Q: What does DFT-PBEsol give for trigonal Cd4Zn2S3Te3 (#156)?
A: The cell volume per atom is 27 Å³ per atom.

Q: What does DFT-HSE06 give for tetragonal Au4Cu3Li (#139)?
A: The lowest q = 0 optical phonon frequency ν_opt (minus sign if imaginary) is 59.13 cm-1.

Task: estimate the DFT-PBEsol result for trigonal RbLiHfF6 (#149).
Answer: cell volume per atom 17 Å³ per atom

Task: estimate the DFT-r2SCAN result for hexagonal HfNi6Zn (#187).
Answer: cell volume per atom 12 Å³ per atom

Q: What does DFT-r2SCAN give for AuAgO2 (R-3m)?
A: The D_calc is 9.170 g/cm³, the mean NN distance is 2.098 Å, the a is 3.440 Å, the c is 17.86 Å and the average distance from the Au site to its 6 nearest neighbors is 2.183 Å.

Q: What does MACE-MPA-0 (machine-learned potential) give for trigonal Sr3PbSn2O9 (#164) (remark: without LO-TO splitting)?
A: The highest phonon wavenumber at q = 0 (without LO–TO splitting) is 743 cm-1.

Q: What does HSE12 give for rhombohedral Co2NiIn2 (#160)?
A: The calculated band gap is 0.0 eV.

Task: estimate the DFT (LDA) result for hexagonal Pt2Al3 (#194) (pressurized to 9 GPa).
Answer: cell volume per atom 16 Å³ per atom

Task: estimate the DFT-r2SCAN result for tetragonal ordered Ba0.5Sr0.5ZnCl4 (#82).
Answer: formation enthalpy -2.1 eV/atom

Q: What does DFT-HSE06 give for rhombohedral PbSi7C3Ge5 (#160) (remark: doubtful: it includes the strain energy of another functional's geometry)?
A: The formation enthalpy is 0.4 eV/atom.

Task: estimate the DSH result for triclinic C14H10N4O4 (#2) (pressurized to 1 GPa).
Answer: calculated band gap 6.2 eV

Task: estimate the r2SCAN+rVV10 result for B27-titanium monoboride (uniaxial [100] strain of +1.5%).
Answer: D(E) averaged from about 0.2 eV below to about 0.2 eV above EF 0.453 states/eV per atom, energy relative to the unstrained structure 2.919 meV atom⁻¹ and σ (uniaxial, tension positive) 5.958 GPa

Task: estimate the DFT-HSE06 result for ScPt2Cd (P4/mmm).
Answer: calculated band gap 0.0 eV

Task: estimate the DFT-PBEsol result for magnesium scandium sulfide thiospinel (uniaxial [001] strain of -1.5%).
Answer: energy relative to the unstrained structure 0.602 meV atom⁻¹ and σ (uniaxial, tension positive) -0.566 GPa

Task: estimate the WC result for tetragonal Na2InBS4 (#82).
Answer: orientationally averaged effective hole mass (harmonic average) 0.589 mₑ

Q: What does PET-OMAD-S (machine-learned potential) give for orthorhombic W3SeS (#63) (remark: doubtful: it includes the strain energy of another functional's geometry)?
A: The formation enthalpy is 0.0 eV/atom.